DFT results

Formula	Case	Method	Remark	Result
elementary step AlH(CH3)2Br* + * → AlH(CH3)2* + Br* on Al3Ti(110) with Al termination	-	rev-vdW-DF2	this method puts whole depositions too far uphill	reaction energy with each species adsorbed separately 0.05 eV
the aqueous reaction H2O2 + H10OSi5 (SMILES O[SiH]1[SiH2][SiH2][SiH2][SiH2]1) → H2O + H10O2Si5 (SMILES O[SiH]1O[SiH2][SiH2][SiH2][SiH2]1)	undissociated molecules at 1 mol/L in pure water, no explicit solvent	LC-ωPBE-D3(BJ)/SMD//B3LYP-D4	checked against only a few measurements	reaction Gibbs energy ΔrG at 25 °C -515.1 kJ/mol